Computed values

| Crystal | Symmetry | System | Theory | Outward relaxation of surface H atoms relative to the slab center [Å] | Outward relaxation of surface Na atoms relative to the slab center [Å] |
|---|---|---|---|---|---|
| (210) sodium hydride surface | Fm-3m | terminated by half a layer of NaH over NaH | r²SCAN | 0.02 | -0.04 |